Calculations on W_Zn in Zn4SeS3 (P-43m) (ordered alloy) with DD-RSH-CAM yield a W–S nearest-neighbour bond length for charge +3 of 2.24 Å, a distance of the W atom from the lattice site, charge +3 of 0.03 Å, a W–S nearest-neighbour bond length for charge +2 of 2.31 Å, a distance of the W atom from the lattice site, charge +2 of 0.03 Å, a W–S nearest-neighbour bond length for charge +1 of 2.35 Å and a distance of the W atom from the lattice site, charge +1 of 0.22 Å.